Simulation summary

With B3LYP-D4/C-PCM with no outer waters, we obtain for C₃H₃N₂⁻(aq) (singlet; ligand, in any protonation state: pyrazole) a ZPVE of 150.2 kJ mol⁻¹.
With hybrid DFT (HSE06), we obtain for O vacancy near the amorphous SiO₂/amorphous InGaZnO₄ interface (model 2) (site with 1 In and 2 Zn neighbors in amorphous InGaZnO₄, 1.2 Å away from interface 1) (remark: one site in one model; a metastable level; the glass itself may hold the carrier; this method missed its lab check; includes rebonding) a charge transition level above the a-InGaZnO₄ VBM for +1 → 0, at the fixed geometry of the initial charge state of 3.20 eV, a Franck-Condon relaxation energy in charge state 0 after the vertical transition from +1 of 1.07 eV, a charge transition level above the a-InGaZnO₄ VBM for 0 → +1, at the fixed geometry of the initial charge state of 0.56 eV, a Franck-Condon relaxation energy in charge state +1 after the vertical transition from 0 of 1.57 eV and a total mass-weighted displacement, +1/0 of 9.1 amu^½ Å.
Calculations on a Zn atom (bonded to 4 O; 3.80 Å from the defect) at interstitial H (charge -1; as H on metal; nearest metals In at 1.7 Å, In at 1.9 Å, In at 2.7 Å, In at 2.8 Å and In at 3.4 Å) in a-In-Zn-O (cation ratio In:Zn = 1:1) with LAK on r2SCAN geometries (remark: such values missed their lab check; a learned potential made the glass; usually not the lowest form at this charge; the sign means little, as η is near 1) yield a ⁶⁷Zn NQCC (C_Q) of -27.0 MHz.
With DFT (PBEsol), we obtain for Mo-site Re impurity at the screw dislocation (b = 1/2⟨111⟩) in Mo (space group Im-3m, cubic) (b = 1/2⟨111⟩, ξ ∥ ⟨111⟩, defect repeated periodically every 8.1 Å along the line) (remark: the same calculation in r2SCAN missed its lab check in other metals) a binding energy to the dislocation (positive = attractive) of 0.13 eV.
With harmonic transition-state theory on rev-vdW-DF2, we obtain for the reaction OSiO* → SiO* + O* on Al-terminated Al3Ta(110) (remark: this method missed its lab check on barriers; the surface itself rearranges; only an estimate, as no saddle converged) a log10(k_f/s⁻¹) at 200 °C of 7.0, a log10(k_f/s⁻¹) at 300 °C of 8.2, a log10(k_f/s⁻¹) at 400 °C of 9.0 and a log10 k_b (s⁻¹ per site, unit coverages) at 300 °C of 13.1.
With ωB97M-V//ωB97X-D3(BJ), we obtain for gaseous Sb(SiH3)3 (name: tris(silyl)antimony) a weight of Sb-centered 5p orbitals in the vertical-ionization hole orbital of 63 %, a weight of Sb-centered 5s orbitals in the vertical-ionization hole orbital of 12 %, a weight of H-centered 1s orbitals in the vertical-ionization hole orbital of 12 %, a weight of Si-centered 3p orbitals in the vertical-ionization hole orbital of 11 % and a r.m.s. radius of the orbital that loses an electron on vertical ionisation of 2.0 Å.
Calculations on Zn on La's site in hexagonal La2O3 (space group P-3m1) (charge -1, atom: O with 1 Zn at 2.14 Å and 4 La at 2.32 to 3.22 Å, 2.1 Å from the defect) with r2SCAN ΔSCF (remark: such values missed their lab check) yield an O 1s binding energy shift with respect to the corresponding site in the pristine bulk of 0.01 eV, an O 1s binding energy minus its site-averaged value in the defect-free lattice of 0.15 eV, an initial-state O 1s binding-energy shift with respect to the corresponding site in the pristine crystal of -0.06 eV and a final-state contribution to the O 1s core-level shift relative to the same site in the perfect crystal of 0.07 eV.
With RPBE//rev-vdW-DF2, we obtain for an adlayer of Cp on Ru(10-15) (1.69 nm² cell) (remark: not checked against measurements; a forced packing, past saturation) an adsorbate formation energy averaged over the layer, 4.7 nm⁻², with chemical potentials set by CH₄(g) and H₂(g) of 6.89 eV.
Calculations on the gas-phase reaction ZrCpCl3 → ZrCl3 + Cp with RPBE//PBE0-D3(BJ) (remark: not checked against measurements) yield a heat of reaction, ΔH, at 298 K of 340.9 kJ mol⁻¹.
With rev-vdW-DF2//r2SCAN+rVV10, we obtain for H adatom on clean m-HfO₂(001) (areal density of adsorbates: 0.95 nm⁻²) (remark: not checked against measurements; the surface is metastable, as it has a lower form) a ΔE_ads (negative means binding) of -1.57 eV and an adsorption energy relative to ½ H₂ of 0.86 eV.
With r2SCAN+rVV10, we obtain for wurtzite Al₀.₇₅Sc₀.₂₅N doped with 16.7% Ga on the cation sites ((0001) monodomain film, in-plane biaxial strain -3%, a single quasi-random Al₂₈Sc₁₂Ga₈N₄₈ configuration) (remark: this method missed its lab check) a clamped-film piezoelectric coefficient d33,f along the film normal of 3.55 pm/V.
With r2SCAN on HSE06 geometries, we obtain for the Fe_{Ga}–V_{Ga} complex in wurtzite GaN (charge -3, spin 5/2, about C1 symmetry, nucleus: N with 1 Fe at 1.83 Å and 2 Ga at 1.85 to 1.86 Å, 1.83 Å from the atom with the most spin) a ¹⁴N nuclear quadrupole coupling constant of 1.24 MHz and a site spin magnetisation (Voronoi-cell integration) of 0.371 electrons.
Calculations on Pca2₁ ZrO₂ with 12.5% Nd on cation sites, compensated by vacancies on 3.12% of O sites (zero stress, single Zr₂₈Nd₄O₆₂ SQS, single domain, axis 1 ∥ long axis, axis 3 ∥ P (fluorite reference)) with DFT (PBEsol) (remark: not checked against measurements; the polar phase is strongly distorted) yield a piezoelectric coefficient d33 of 0.8 pm/V, a piezoelectric coefficient d31 of 2.0 pm/V, a piezoelectric coefficient d32 of -2.1 pm/V, a piezoelectric coefficient d15 of 5.1 pm/V, a piezoelectric coefficient d24 of 15.3 pm/V and a d33,f (clamped film, along c) of 0.53 pm/V.
With r2SCAN+rVV10 + SOC, we obtain for C_O in free-standing monolayer SnO (remark: such values missed their lab check) a (0/-1) defect level above the top of the valence band of 1.50 eV, a (0/-1) defect level below the bottom of the conduction band of 1.91 eV, a defect level ε(0/-1) with respect to the vacuum level of -4.36 eV, a (-1/-2) defect level above the top of the valence band of 2.79 eV, a (-1/-2) defect level below the bottom of the conduction band of 0.62 eV and a defect level ε(-1/-2) with respect to the vacuum level of -3.07 eV.
Calculations on Oᵢ in Ru₂Al₃ (space group I4/mmm, tetragonal) (another low-lying interstitial site, oxygen adjacent to 2 aluminum and 4 ruthenium atoms, 1.54 Å from the nearest aluminum position in the perfect crystal) with DFT (r2SCAN) yield an energy quantum of the softest of the three localised oxygen vibrations with the host held fixed of 49 meV, a second-lowest of the three local vibrational mode energies of O (host atoms fixed) of 49 meV and a vibrational quantum hν of O in a rigid host (stiffest of three modes) of 71 meV.
Calculations on the aqueous cleavage of the Ge-Ge bond of GeH2(GeH3)-GeH3 (a cluster model of germanium) by water (helped by F⁻) (with 3 extra water molecules treated explicitly, 1 mol L⁻¹ etchant, direct pathway involving no adduct) with ωB97M-V/SMD//B3LYP-D4 (remark: this method missed its lab check) yield an electronic energy of the pre-reaction complex with respect to the separated reactants of -26.9 kJ mol⁻¹, an E_el(INT, bond broken, new group on the center) − E_el(separated reactants) of 96.2 kJ mol⁻¹, a relative electronic energy of TS2 (2 H transfers, separated reactants as zero) of 109.4 kJ mol⁻¹ and an electronic energy of the product complex relative to the isolated reactants of -1.7 kJ mol⁻¹.
With r2SCAN+rVV10, we obtain for polar orthorhombic (Pca21) HfO2 with N on 3.12% of the anion sites and compensating vacancies on 1.56% of the O sites ((111) film at 0% biaxial strain, Hf32O61N2 cell) a mean Born effective charge on Hf atoms of 5.16 e, a mean Born effective charge on O atoms of -2.60 e and a mean Born effective charge on N atoms of -3.05 e.
With r2SCAN+rVV10, we obtain for zinc blende Ga0.75Sc0.25N with In on 12.5% of the cation sites (stress-free, one quasi-random Ga30Sc12In6N48 cell) an average Bader charge per Ga atom of 1.63 e, an average Bader charge per Sc atom of 1.88 e, an average Bader charge per In atom of 1.51 e and an average Bader charge per N atom of -1.68 e.
With B2GP-PLYP-D3(BJ)//ωB97X-D3(BJ), we obtain for the gas-phase dissociative ionization e⁻ + ReO3Me → ReO3 + CH3⁺ + 2 e⁻ (remark: not checked against measurements) a thermochemical threshold at 0 K of 13.32 eV.
With r2SCAN ΔSCF on r2SCAN+rVV10 geometries, we obtain for a surface Al atom (bonded to 5 O; 1.8 Å below the surface's top heavy atom; one of 5 alike) of hydroxyl-terminated alpha-Al₂O₃(1-102) with 4.1 terminal and 4.1 bridging OH groups per square nanometer (remark: its calibration, in a metal, may not carry over) an Al 2p3/2 CEBE (vs. vacuum, calibrated to one measured line) of 79.44 eV.
With DFT (PBEsol), we obtain for vacancy-assisted diffusion of substitutional Zn on Ti sites in C54 TiSi₂ (space group Fddd, orthorhombic) (path: the lowest for long-range travel along one line) (remark: not checked against measurements) a lowest eigenvalue of the saddle-point elastic dipole tensor relative to the orientation-averaged ground state (positive for lattice expansion) of 2.8 eV, a middle principal value of the elastic dipole difference between the transition state and the orientational average of the ground state, positive for expansion of 9.6 eV and a largest principal value of the saddle-point elastic dipole tensor relative to the orientationally averaged ground-state dipole tensor (positive for lattice expansion) of 15.7 eV.
With r2SCAN+rVV10, we obtain for N,N'-dimethyl-2,4-pentanediimine (enamine) adsorbed on bare Cu(111) (molecular adsorbate, areal density 1.14 nm⁻²) a net Bader charge of the adsorbate of 0.00 e and a change in surface work function due to the adsorbate of -2.00 eV.
Calculations on an isolated pair of neutral Ne and Hf atoms (lowest electronic state found, relative to the separate atoms) with scalar-relativistic PBE0 (remark: not checked against measurements) yield an energy relative to the separated atoms at R = 0.6 Å of 570.0 eV and an energy relative to the separated atoms at R = 0.7 Å of 322.4 eV.
With RPBE//rev-vdW-DF2, we obtain for I loss from SiBrI* to give SiBr* and I* on the Si-terminated (210) facet of HfSi (axis convention b < c < a) (remark: not checked against measurements) a ΔE_rxn (species adsorbed separately) of -0.23 eV.